First-principles data

According to HSE06 hybrid DFT, a neutral silicon-on-tin antisite defect in SnGeSi4 (P-3m1, no. 164) (periodic cell with 36 atoms) has a density of states within about 0.4 eV of the Fermi level of 0.036 states/eV per atom.
At the BEEF-vdW level, SrAsH (P21/m) (remark: doubtful: it includes the strain energy of another functional's geometry) shows a formation energy of -0.71 eV/atom.
At the r2SCAN meta-GGA level, Mn2Fe3Ni2 (C2/m) (remark: not the ground state; doubtful: it includes the strain energy of another functional's geometry) shows a formation energy of 0.32 eV/atom.
At the HSE06 hybrid DFT level, the (001) face of B-tantalum(V) oxide (8.0 Å thin film) shows an ionization energy of 9.49 eV.
At the r2SCAN meta-GGA level, substitutional iridium on the arsenic site in Cu3AsS4 (P-43m, no. 215) (1 of 4 replaced) shows a density of states within about 0.4 eV of the Fermi level of 0.358 states/eV per atom.
According to HSE06 hybrid DFT, the (010) surface of Fe3PdNi6 (P21/m) (8.1 Å film) has a density of states within about 0.2 eV of the Fermi level of 0.243 states/eV per atom, a spin polarisation near the Fermi level of -4.16 % and a largest spin moment on one atom of 3.423 μB.
At the r2SCAN meta-GGA level, the (110) face of V3Mo (Fm-3m, no. 225) (4.2 Å thin film) shows a mean distance to the nearest neighbour of 2.417 Å, a distance between the film's outermost nuclei of 2.018 Å and a shortest distance between two atoms of 2.402 Å.
At the r2SCAN meta-GGA level, a (010) slab of Zr2O (approx. thickness 8 Å, Sn instead of the outermost Zr) shows a density of states within about 0.2 eV of the Fermi level of 0.467 states/eV per atom.
According to MACE-MPA-0 (machine-learned potential), CsAcSSe (R3m) has a volume of 37.6 Å³/atom.
According to HSE06 hybrid DFT, Ni substituting for Pd in LaPdAl11 (C2/m) (1 in 4) has a density of states within about 0.4 eV of the Fermi level of 0.375 states/eV per atom.
At the DFT (PBEsol) level, the (100) face of CdSeO4 (cadmium selenate) (Pmn21, no. 31) (9.9 Å thin film) shows a surface energy of 0.36 J/m2.
According to r2SCAN meta-GGA, a neutral vacancy on the indium sublattice (site 1 of 2) in In2Ga3PSb4 (Cm, no. 8) (periodic cell with 30 atoms) has a calculated gap between filled and empty levels of 0.000 eV.
According to r2SCAN meta-GGA, a neutral vacancy on the sulfur sublattice (next to 1 Mo and 2 Sn) in a sheet of SnWMoS6 (periodic cell with 27 atoms) (remark: doubtful) has a work function of 5.25 eV.
At the HSEsol level, HfNiP (P63/mmc) shows a density of states within about 0.2 eV of the Fermi level of 0.374 states/eV per atom.
At the DFT (PBEsol) level, the (100) face of MoNiSi (Pnma, no. 62) (8.9 Å thin film) shows a surface energy of 3.19 J/m2.
At the HSE06 hybrid DFT level, a neutral vacancy on the tin sublattice in ordered Si0.5Ge0.4Sn0.1 (C2, no. 5) (periodic cell with 40 atoms) shows a calculated widest gap near the Fermi level of 0.313 eV and a calculated gap between filled and empty levels of 0.000 eV.